First-principles data

compound	symmetry	system	functional	remark	result	experimental value
intermetallic SrAl	Cmcm, no. 63	neutral O interstitial (Oᵢ), supercell size: 32 atoms	HSE	-	density of states N(E) averaged over approximately EF ± 0.4 eV 0.549 states/eV per atom	-
tungsten molybdenum vanadium telluride (WMo₂VTe₈)	P1, no. 1	neutral Te-on-Mo antisite defect (Te_Mo) (site 1 of 2), 24-atom supercell, elemental reference states	r²SCAN	doubtful: it includes the strain energy of another functional's geometry	defect formation enthalpy ΔHf 3.6 eV	-
SnGe₄S₃Te₂(112̄0) surface	R3m, no. 160	t_film = 8.1 Å	GGA-PBEsol	-	mean nearest-neighbour (NN) spacing 2.530 Å; slab thickness between the outermost nuclei 6.398 Å; shortest nearest-neighbor distance 2.408 Å	-
intermetallic WMoIrAg	-	(001)-oriented slab, roughly 10 angstroms thick, using the ordered phase's crystallographic axes, outermost molybdenum atoms replaced by ruthenium	HSE	-	density of states N(E) averaged over approximately EF ± 0.2 eV 0.790 states/eV per atom	-
silver cobalt aluminum fluoride (Ag₂CoAlF₇)	Imma, no. 74	substitutional Cl impurity at the F site (Cl_F) (next to 2 Co), 1 in every 28 substituted	HSE	-	total magnetization of the cell 12 μB; largest on-site spin moment 2.748 μB	-
erbium iridium silicide (ErIr₂Si₂)	I4/mmm, no. 139	-	GGA-PBEsol	-	calculated bandgap energy 0.0 eV	-
intermetallic PdAu₂Cu₂Zn₂	-	(001)-oriented slab, roughly 12 angstroms thick, using the ordered phase's crystallographic axes, outermost gold atoms replaced by indium	GGA-PBEsol	-	density of states N(E) averaged over approximately EF ± 0.2 eV 0.362 states/eV per atom	-
CuAg3TiTe4	I222	-	optB88-vdW	doubtful	electron effective mass m* 2.27 m₀	-
HfSeTe	Cm, no. 8	ultrathin sheet, number of layers: 1	vdW-DF-cx	-	electron affinity χ 4.9 eV	-
intermetallic Co₃Pt₅	Cmmm, no. 65	neutral Co vacancy defect (Vac_Co) (next to 4 Co and 8 Pt), supercell size: 32 atoms	r²SCAN	-	mean outward NN displacement Δr around the defect -0.010 Å; max. displacement of host atoms 0.028 Å	-
intermetallic Ag₃Cu₂Al₃(112̄0) surface	R3m, no. 160	t_film = 5.7 Å	r²SCAN	-	density of states N(E) averaged over approximately EF ± 0.2 eV 0.342 states/eV per atom	-
InTaOBr4	C2	sheet, 4 layers	GGA-PBEsol	-	mh* (harmonic average over directions) 0.384 m₀	-
spinel Ni₂GeO₄	-	-	PBEsol+SOC	-	largest on-site spin moment 1.542 μB; magnitude of the largest atomic orbital magnetic moment 0.143 μB	ordered moment = 2.2 μB (spinel, for Ni, neutron diffraction)
Sr2Au3Sn4Ge	P-4m2	neutral Ge-on-Au antisite (5-fold site), 30-atom cell, from the pure elements	HSE	doubtful: it includes the strain energy of another functional's geometry	defect formation enthalpy ΔHf 1.4 eV	-
Sr₂Ti₂Bi₂OF₂(100) surface	I4/mmm, no. 139	t_film = 6.1 Å	DFT-LDA	doubtful	density of states N(E) averaged over approximately EF ± 0.2 eV 0.503 states/eV per atom	-
intermetallic Rh₂Co₃	R3̄m, no. 166	-	MS-PBEl	-	calculated bandgap energy 0.0 eV	-